{"formula": "a-InGaZnO4", "case": "O atom (bonded to 2 In and 1 Ga; 2.60 Å from the defect) at interstitial H (charge -1; as H on metal; nearest metals In at 1.7 Å, Ga at 1.9 Å, Ga at 2.9 Å, In at 3.4 Å and In at 3.5 Å)", "xc": "LAK on r2SCAN geometries", "remark": "such values missed their lab check; a learned potential made the glass; usually not the lowest form at this charge", "quadrupole coupling C_Q of ¹⁷O [MHz]": 3.54}